Simulation summary

Compound & Symmetry & System & Theory & Remark & Result & experimental value \\
\hline
MgCsBr3 & No. 194 & - & DFT-PBEsol & - & calculated largest E_g near the Fermi energy 4.088 eV; calculated HOMO-LUMO gap 4.088 eV & - \\
wurtzite MgSe & No. 186 & Ir dopant on a Mg site (Ir_{Mg}), 2.78% Ir substitution & DFT (r2SCAN) & - & calculated largest E_g near the Fermi energy 1.340 eV; calculated HOMO-LUMO gap 1.340 eV & undoped MgSe (zinc blende, F-43m): band gap 4.05 eV (300 K) \\
Mg2STe & No. 160 & neutral S interstitial (S_{i}), supercell of 64 atoms & DFT (r2SCAN) & - & calculated largest E_g near the Fermi energy 2.141 eV; calculated HOMO-LUMO gap 2.141 eV & - \\
PtCoSr3O6 & No. 167 & - & hybrid DFT (HSE06) & doubtful & calculated largest E_g near the Fermi energy 3.741 eV & - \\
Zn7MgS7Te & No. 1 & - & DFT (LDA) & - & calculated largest E_g near the Fermi energy 1.141 eV; calculated HOMO-LUMO gap 1.141 eV & - \\
Ag2BaSiSTe3 & No. 1 & neutral Ag vacancy defect (v_{Ag}) (site 2 of 2), supercell of 32 atoms & DFT-PBEsol & - & calculated largest E_g near the Fermi energy 0.571 eV; calculated HOMO-LUMO gap 0.000 eV & - \\
MgAg2SiSSe3 & Cm & Hg substituting for Ag, 1 in 8 & hybrid DFT (HSE06) & - & calculated largest E_g near the Fermi energy 1.022 eV; calculated HOMO-LUMO gap 0.000 eV & - \\
LaBaNO & No. 29 & - & PBEsol+D3(BJ) & - & calculated largest E_g near the Fermi energy 1.012 eV; calculated HOMO-LUMO gap 1.012 eV & - \\